Calculated properties

Q: What does DFT (LDA) give for Nb4SSe7 (P3m1, #156) (under biaxial strain of -1% in the (0001) plane) (remark: doubtful)?
A: The DOS near EF (about ±0.4 eV) is 0.687 states/eV per atom.

Q: What does DFT (LDA) give for Ta2WMoAl12 (Pmmm) (+3% shear strain between [001] and [010]) (remark: doubtful)?
A: The DOS near EF (about ±0.4 eV) is 0.376 states/eV per atom.

Task: estimate the DFT-PBEsol result for NiCo4Si10 (R-3m, #166) (under biaxial strain of +1% in the (0001) plane).
Answer: DOS near EF (about ±0.4 eV) 0.286 states/eV per atom, E_strain 2.733 meV per atom and mean in-plane stress σ∥ (positive = tensile) 3.513 GPa

Q: What does PW91 give for SnSiGe2 (Pm, #6) (under biaxial strain of +1.5% in the (100) plane, other dimensions fixed)?
A: The DOS near EF (about ±0.4 eV) is 0.065 states/eV per atom.